According to HSE06 hybrid DFT, a neutral V(Ir) center in hexagonal Ta2IrAl3 (P63/mmc, No. 194) (36-atom simulation cell, with respect to the elemental phases) (remark: doubtful: it includes the strain energy of another functional's geometry) has a formation energy of 3.64 eV.

According to HISS, the (100) surface plane of orthorhombic sodium aurate (Cmcm, No. 63) (5.4-Å-thick slab) has an ionization potential of 6.04 eV.

According to N12, Li5SbO5 (C2/m) has a formation energy of -1.86 eV per atom.

According to DFT (PBEsol), the (010) surface plane of monoclinic Sc2V2O7 (C2/m, No. 12) (4.4-Å-thick slab) has a largest spin moment on one atom of 0.723 μB.

According to MACE-MPA-0 (machine-learned potential), tetragonal RbLiWO4 (I-4, No. 82) has a bulk modulus of 31 GPa.

At the DFT (PBEsol) level, BaPdSn (P213) shows a bulk modulus of 51 GPa.

At the SevenNet-0+D3(BJ) (machine-learned potential) level, the (11-20) surface of BaNiF6 (R-3m) (3.7 Å film) shows a surface energy of 0.36 J/m².

According to HSE06 hybrid DFT, the (110) surface plane of cubic TaMn (Pm-3m, No. 221) (8.6-Å-thick slab) has a calculated band gap of 0.00 eV.

At the r2SCAN meta-GGA level, the (010) surface plane of orthorhombic ordered Hg0.6Zn0.4Se0.2Te0.8 (Imm2, No. 44) (6.6-Å-thick slab) shows an electron affinity of 3.98 eV.

At the r2SCAN meta-GGA level, orthorhombic ScInZnSe3 (Cmcm, No. 63) shows a hole mass (harmonic mean over directions) of 0.787 m_e.

According to r2SCAN meta-GGA, Nb3Ag (Fm-3m) has a calculated band gap of 0.00 eV. Experimentally, Nb3Ag (phase not stated) has a band gap of 0 eV (a metal, no gap).

According to HSE12s, triclinic Hf3Te (P1, No. 1) has a density of states within about 0.4 eV of the Fermi level of 0.509 states/eV per atom.